Simulation summary

| compound | system | theory | remark | Arrhenius activation energy of the reaction from the adsorbed state (250 °C) [eV] | log10 of the prefactor of the reaction from the adsorbed state in s⁻¹ (250 °C) | log10 of the rate constant of the reaction from the adsorbed state in s⁻¹ (250 °C) | log10 of the reverse rate constant in s⁻¹ (250 °C) | Arrhenius activation energy of desorption of the gaseous product (250 °C) [eV] | log10 of the prefactor of desorption of the gaseous product in s⁻¹ (250 °C) |
|---|---|---|---|---|---|---|---|---|---|
| methyl-functionalized amorphous SiO2 (model of SiOCH) with 2.8 Si-CH3/nm² and 1.4 OH/nm² | reaction O-H* + RuCp2 → O-Ru(C5H5)* + CpH (RuCp2 = bis(cyclopentadienyl)ruthenium) at a full inhibitor layer of acetic acid (bound by AcOH + OH* → C2H3O2* + H2O; 0.7 per nm²), 1.45 nm² supercell, gas pressure 10 Pa | transition-state theory on r2SCAN+rVV10 | not checked against measurements; one patch of a glass that a learned potential made; the slab may have a lower form; with estimated vibrations | 2.39 | 12.0 | -11.0 | 6.8 | 1.38 | 18.6 |